At the HSE06 hybrid DFT level, C20H20N2O8 (space group P-1) shows a calculated minimum direct energy gap of 4.66 eV and a calculated band gap in the presence of spin-orbit coupling of 4.57 eV.
According to HSE06 hybrid DFT, Ag₂MgF₄ (space group No. 139) has a calculated minimum direct energy gap of 3.74 eV and a calculated band gap in the presence of spin-orbit coupling of 3.33 eV.
According to r2SCAN+rVV10, BaBiS₃ (space group No. 19) has a calculated minimum direct energy gap of 1.50 eV and a calculated band gap in the presence of spin-orbit coupling of 0.78 eV.
At the HSE06 hybrid DFT level, AgCd2GaSe2S2 (space group Pm) shows a calculated minimum direct energy gap of 0.18 eV, a calculated band gap in the presence of spin-orbit coupling of 0.18 eV and a calculated minimum direct band gap with spin-orbit coupling of 0.18 eV.